First-principles data

We ran harmonic transition-state theory on optB88-vdW//rev-vdW-DF2 on the surface reaction SiH₄_ads + Br_ads → SiH₃_ads + HBr_ads on Si-terminated C54-TiSi₂(111) (remark: the same calculation in rev-vdW-DF2 missed its lab check on barriers; a pose with a barely broken bond is lower) and found that its log10 of the forward rate constant in s⁻¹ (200 °C, per site at unit coverages) is 0.0, its log10 of the forward rate constant in s⁻¹ (300 °C, per site at unit coverages) is 1.8 and its log10 of the forward rate constant in s⁻¹ (400 °C, per site at unit coverages) is 3.1.

When an O atom (bonded to 3 Ga; to 1 In and 2 Ga without the defect; 4.00 Å from the defect) at an O vacancy holding one H (charge +1; as H on metal; the missing O was bonded to 3 In and 1 Ga; nearest metals In at 1.9 Å, In at 2.5 Å, In at 2.6 Å, Ga at 2.7 Å and Zn at 3.0 Å) in a-In–Ga–Zn–O with cation ratio In:Ga:Zn = 1:2:1 is calculated with LAK on r2SCAN geometries (remark: such values missed their lab check; a learned potential made the glass; includes a lasting rearrangement of the glass), the quadrupole coupling C_Q of ¹⁷O is 4.81 MHz.

We ran harmonic transition-state theory on optB88-vdW//rev-vdW-DF2 on the reaction SiHOC(CH3)(CHC(CH3)(O))* → acac* + SiH* on Mo(111) (acac: acetylacetonate) (remark: the same calculation in rev-vdW-DF2 missed its lab check on barriers; the barrier may be far too high, as the path may not begin at the reactant's lowest pose; no saddle, as the path falls straight to the products) and found that its log10 of the forward rate constant in s⁻¹ (200 °C) is 8.9, its log10 of the forward rate constant in s⁻¹ (300 °C) is 9.6, its log10 of the forward rate constant in s⁻¹ (400 °C) is 10.2 and its log10 of the backward rate constant in s⁻¹ (300 °C, per site at unit coverages) is 4.4.

We ran RPBE + transition-state theory with r2SCAN vibrations on LuAl₃ in Pm3̄m, No. 221 (0.2 at% Al above stoichiometry) (remark: the same calculation in r2SCAN missed its lab check on diffusion in compounds; a lower path may exist) and found that its Arrhenius activation energy at 300 °C of the net-transport (not tracer) diffusivity of Al is 1.40 eV, its log10 of the net-transport (not tracer) diffusivity of Al in cm²/s at 100 °C is -20.0, its log10 of the net-transport (not tracer) diffusivity of Al in cm²/s at 300 °C is -13.4 and its log10 of the net-transport (not tracer) diffusivity of Al in cm²/s at 400 °C is -11.6.